Cl$_6$InNa$_2$Sc (R3) (R3 order with 50% unlike pairs) was studied in HSE06 (remark: doubtful: it includes the strain energy of another functional's geometry), where its relative energy vs. the R3 ordering with 100% heteroatomic pairs equals -4.851 meV/atom.

Within rev-vdW-DF2, Hf4ZrS6Se4 (P3m1) (at 1 GPa) is found to have a V/N of 22.5 Å³/atom.

FeGe$_2$Mg$_6$ (P$\bar{6}$2m) (-4.5% biaxial strain in the (11-20) plane, other dimensions held) was studied in PBEsol, where its magnetic moment equals 0.16 μ_B/atom.

InMg$_2$Rh$_3$ (P4/mmm) (on the lattice of Rh3Zn2In) was studied in PBEsol, where its near-Fermi-level density of states (DOS, window half-width ≈ 0.2 eV) equals 0.373 states/eV per atom, its G$_{VRH}$ equals 91.10 GPa, its Young's modulus (Voigt–Reuss–Hill average) equals 236.5 GPa, its elastic stiffness constant C$_{11}$ equals 281.3 GPa, its elastic stiffness constant C$_{12}$ equals 150.4 GPa and its elastic stiffness constant C$_{13}$ equals 151.1 GPa.